short-circuited Hf(0001)/wurtzite Al$_{0.67}$Sc$_{0.33}$N(0001)/Hf(0001) capacitor, 8 cation planes thick, ordered alloy with zigzag chains of the rarer cation, hcp Hf strained to fit the film, single domain by r²SCAN+rVV10 (remark: the same calculation in HSE06 missed its lab check; an interface reacted; a band edge is near the Fermi level in r2SCAN+rVV10, so carriers may spill into the film) -> electron barrier height for polarization directed away from the interface 0.11 eV, electron Schottky barrier height with polarization pointing toward the interface 0.86 eV, p-type SBH (polarization away from the interface) 3.08 eV, hole injection barrier at the electrode to which the polarization points 2.34 eV